[GGA-PBEsol] Au5FBr4 in I4/mmm, #139: calculated energy band gap = 0.00 eV